{"compound": "Mg2LaCo9", "space_group": "No. 12", "system": "neutral magnesium monovacancy, vs. pure elements, 36 atoms/cell", "method": "DFT-PBEsol", "defect formation energy [eV]": 2.8}